First-principles data

| Compound | Space group | Functional | Result |
|---|---|---|---|
| a hole in corundum Al2O3 at strains of −2% and −2% | - | HSE with exact exchange tuned to Koopmans' condition for each design | self-trapping energy 0.623 eV; activation energy for hopping 0.121 eV; optical depth of the trap 2.37 eV; residual energy E_res once the hole has left 0.000 eV |
| Cs3H2F4I | Amm2 | r2SCAN+rVV10 | density 4.29 g/cm³; decomposition energy ΔEd (compound minus competing phases) 22 meV atom⁻¹; cohesive energy (E_coh) 3.50 eV atom⁻¹ |